DFT results

Q: What does HSE06 give for ZrTiSn(001) [I4/mmm] (7.8 Å thick)?
A: The average DOS within approximately ±0.2 eV of the Fermi level is 0.368 states/eV per atom, the DOS spin polarization near EF is 17.64 % and the largest on-site spin moment is 1.197 μB.

Q: What does HSE06 give for the (001) surface of Sc3Se2S [Immm] (5.7 Å film)?
A: The average DOS within approximately ±0.2 eV of the Fermi level is 0.385 states/eV per atom.

Q: What does LDA give for the (100) surface of Au3Al2 [Pnma] (11.9 Å film)?
A: The average DOS within approximately ±0.2 eV of the Fermi level is 0.346 states/eV per atom.

Q: What does optB86b-vdW give for LaHfAs₂(112̄0) [R3̄m] (10.0 Å thick)?
A: The average DOS within approximately ±0.2 eV of the Fermi level is 0.386 states/eV per atom.

Q: What does BEEF-vdW give for Sc₃Ag₂Ga₄ [C2/m]?
A: The average DOS within approximately ±0.2 eV of the Fermi level is 0.602 states/eV per atom.

Task: estimate the HSE06 result for a (100)-cut slab of TiNi₂Al₅ (slab thickness of about 8 Å, surface indexed in the ordered cell).
Answer: average DOS within approximately ±0.2 eV of the Fermi level 0.367 states/eV per atom

Task: estimate the r2SCAN result for the (10-10) surface of Mg3PtGa3Ge2 [P-62m] (5.8 Å film).
Answer: average DOS within approximately ±0.2 eV of the Fermi level 0.319 states/eV per atom

Task: estimate the r2SCAN result for Zr₅C₄N(010) [Immm] (4.6 Å thick).
Answer: average DOS within approximately ±0.2 eV of the Fermi level 0.277 states/eV per atom

Task: estimate the SOGGA result for WTiO₄(100) [P2₁2₁2] (7.0 Å thick) (remark: doubtful: the average over energy may be far from the value at the Fermi level itself, and can even change the other way).
Answer: average DOS within approximately ±0.2 eV of the Fermi level 0.563 states/eV per atom

Task: estimate the r2SCAN result for Ta₅W₄Cu(110) [P4/mmm] (4.5 Å thick).
Answer: average DOS within approximately ±0.2 eV of the Fermi level 1.084 states/eV per atom

Task: estimate the PBEsol result for Nb₄Ru₅Co(010) [C2/m] (8.4 Å thick).
Answer: average DOS within approximately ±0.2 eV of the Fermi level 1.004 states/eV per atom

Q: What does rev-vdW-DF2 give for BaCu₂In(112̄0) [R3̄m] (4.5 Å thick)?
A: The average DOS within approximately ±0.2 eV of the Fermi level is 0.909 states/eV per atom.

Q: What does optB86b-vdW give for TiMo₄(0001) [R3̄m] (18.1 Å thick)?
A: The average DOS within approximately ±0.2 eV of the Fermi level is 0.669 states/eV per atom.

Q: What does r2SCAN give for CuSn₂(110) [Fm3̄m] (11.3 Å thick) (remark: doubtful)?
A: The average DOS within approximately ±0.2 eV of the Fermi level is 0.478 states/eV per atom.

Q: What does PBEsol give for D024 ZrPd₃(0001) [P6₃/mmc] (11.5 Å thick)?
A: The average DOS within approximately ±0.2 eV of the Fermi level is 0.207 states/eV per atom.

Q: What does PBEsol give for Sc₂SbTe(112̄0) [R3m] (4.0 Å thick)?
A: The average DOS within approximately ±0.2 eV of the Fermi level is 0.966 states/eV per atom.

Q: What does r2SCAN give for the (100) surface of SrRuAgP [P4/nmm] (4.0 Å film)?
A: The average DOS within approximately ±0.2 eV of the Fermi level is 0.505 states/eV per atom.

Q: What does LDA give for Ti₄ZnGeC₂ [P6̄m2]?
A: The average DOS within approximately ±0.2 eV of the Fermi level is 0.518 states/eV per atom.

Q: What does r2SCAN give for a (100)-cut slab of CaAu₂Si₂ (thickness ~11 Å, Ag replacing the outermost Au atoms)?
A: The average DOS within approximately ±0.2 eV of the Fermi level is 0.356 states/eV per atom.

Q: What does MS-B86bl give for Y₃PtZn₂ [P3̄m1]?
A: The average DOS within approximately ±0.2 eV of the Fermi level is 0.584 states/eV per atom.

Task: estimate the PBEsol result for a (110)-cut slab of Ti₆C₅ (thickness ~9 Å, Zr replacing the outermost Ti atoms).
Answer: average DOS within approximately ±0.2 eV of the Fermi level 0.429 states/eV per atom

Q: What does r2SCAN give for a (101̄0)-cut slab of Ba₂TiMnSe₆ (thickness ~12 Å, Te replacing the outermost Se atoms)?
A: The average DOS within approximately ±0.2 eV of the Fermi level is 0.269 states/eV per atom, the DOS spin polarization near EF is 12.46 % and the largest on-site spin moment is 3.159 μB.

Task: estimate the rMS-RPBEl result for the (001) surface of Pt2Cu [Cmcm] (9.7 Å film).
Answer: average DOS within approximately ±0.2 eV of the Fermi level 1.060 states/eV per atom

Task: estimate the r2SCAN result for BaMg₂AuAg(100) [I4mm] (8.9 Å thick).
Answer: average DOS within approximately ±0.2 eV of the Fermi level 0.570 states/eV per atom